First-principles data

Measurements on bulk PbO (phase not stated) find a band gap of 2.8 eV. When the (010) surface of PbO in P212121 (8.2 Å film) is calculated with GAM, the computed VBM–CBM gap is 2.10 eV.
We ran HSE06 on Cr₂TaNbC₄ in R-3m and found that its computed VBM–CBM gap is 0.00 eV.
When a (110) film of Sr4RhAg2 (about 13 Å thick (on the ordered crystal's own axes), with Ca for the outermost Sr) is calculated with HSE06, the computed VBM–CBM gap is 0.00 eV.
When CaLaAgSe₃(010) surface in P2₁/m (8.3 Å film) is calculated with r2SCAN, the computed VBM–CBM gap is 2.43 eV.